Calculated properties

- regular Al-O bond near the interface of Al2O3 on Al0.25Ga0.75N(0001), 1.6 Å into the amorphous Al2O3 from interface 1, the Ga face, (0001), of Al0.25Ga0.75N against Al2O3, total charge 0, reaction: among the atoms of Al-O + HF, a step that breaks O-Al, Al-F, O-H and Al-F and forms O-H, O-Al, Al-F and Al-F: HSE06 + transition-state theory with a kT/h prefactor (remark: one path at one site in one model; a more direct path may be much lower; not checked against measurements) common logarithm of the forward rate coefficient in s⁻¹, with zero-point correction, at 125 °C -17.2, common logarithm of the forward rate coefficient in s⁻¹, with zero-point correction, at 400 °C -4.7, log10 k_r (s⁻¹, ZPE-corrected, T = 125 °C) 9.1, log10 k_r (s⁻¹, ZPE-corrected, T = 400 °C) 10.9
- an Al dangling bond (backed by three N) near the interface of Si3N4 on the polar faces of Al0.25Ga0.75N, 0.7 Å into the Al0.25Ga0.75N from interface 1, the metal face, (0001), of Al0.25Ga0.75N against Si3N4, total charge +1, reaction: Al-H + H on an anion → bare Al + H2: HSE06 + transition-state theory with a kT/h prefactor (remark: one path at one site in one model; not checked against measurements) common logarithm of the forward rate coefficient in s⁻¹, with zero-point correction, at 125 °C 0.6, common logarithm of the forward rate coefficient in s⁻¹, with zero-point correction, at 400 °C 5.9, log10 k_r (s⁻¹, ZPE-corrected, T = 125 °C) 10.9, log10 k_r (s⁻¹, ZPE-corrected, T = 400 °C) 11.9
- regular Ga-O bond near the interface of amorphous Al2O3 on β-Ga2O3(-201), 1.8 Å into the β-Ga2O3 from interface 1, total charge 0, reaction: Ga-O + H2 → Ga-H + H-O: r²SCAN + transition-state theory with a kT/h prefactor (remark: one path at one site in one model; an end point may not be fully relaxed; the reactants have a lower arrangement; not checked against measurements) common logarithm of the forward rate coefficient in s⁻¹, with zero-point correction, at 125 °C -1.0, common logarithm of the forward rate coefficient in s⁻¹, with zero-point correction, at 400 °C 4.9
- threefold-coordinated N with a dangling bond (bonded to three Ga) near SiO2/GaN interfaces on polar GaN faces, 1.0 Å into the GaN from interface 2, the N face, (000-1), of GaN against SiO2, total charge 0, reaction: among the atoms of N-H + H′2, a step that breaks H-H and forms N-H and Si-H: HSE06 + transition-state theory with a kT/h prefactor (remark: one path at one site in one model; a more direct path may be much lower; not checked against measurements) common logarithm of the forward rate coefficient in s⁻¹, with zero-point correction, at 125 °C 2.8, common logarithm of the forward rate coefficient in s⁻¹, with zero-point correction, at 400 °C 7.1, log10 k_r (s⁻¹, ZPE-corrected, T = 125 °C) 4.6, log10 k_r (s⁻¹, ZPE-corrected, T = 400 °C) 8.2